Computed values

1. GaCaB3O7 (space group Cmme): r2SCAN static k value 11.8
2. LiBeF3 (space group C2/c): r2SCAN static k value 5.3
3. Zr4SrBa3O12 (space group P42/nmc): r2SCAN static k value 53.1
4. Sc6Si10O29 (space group P-1): r2SCAN static k value 9.2
5. WAl4Sc2O12 (space group R-3): r2SCAN static k value 20.4
6. Hf4Cr3Ag2Si3O24 (space group P1): r2SCAN static k value 10.2
7. Sc7Au8YS16 (space group Pm): r2SCANh static k value 14.9
8. GaNaTe2 (space group Cmc21): r2SCAN static k value 10.2
9. RbHf6C2N4F21 (space group C2/m): r2SCANh static k value 7.2
10. Ga2SrAs2O (space group R3m): r2SCANh static k value 12.3
11. In7AlAs8 (space group F-43m): r2SCAN+rVV10 static k value 14.7
12. theta-Al2O3 (space group C2/m): r2SCAN static k value 8.3; vs measured: Al2O3 (phase not stated): static permittivity 9.8 (ceramic)
13. TiBa2O4 (space group Fmm2): r2SCAN static k value 44.5
14. LiSr2AlC4N8 (space group Pban): r2SCANh static k value 9.6
15. AlZnKS3 (space group Cc): r2SCAN static k value 7.7
16. YNb3O6 (space group P6322): r2SCAN static k value 13.0
17. Ga4GeS4 (space group Pa-3): HSEsol static k value 10.6
18. Cs3Lu2Ge3TaTeO16 (space group Cm): r2SCANh static k value 7.3
19. LiVO3 (space group Cc): r2SCAN static k value 5.2; vs measured: LiVO3 (C2/c): static permittivity 20 (single crystal, along Z)
20. Mn2TiO6 (space group Pnnm): r2SCAN+U, with HSE06's ε∞ static k value 33.8
21. CaLiPO4 (space group P63): r2SCAN static k value 9.1
22. HfP2O7 (space group P21/c): r2SCAN static k value 7.0
23. In2BaO4 (space group Pna21): r2SCANh static k value 12.0
24. ScAlO3 (space group R3c): r2SCAN static k value 14.9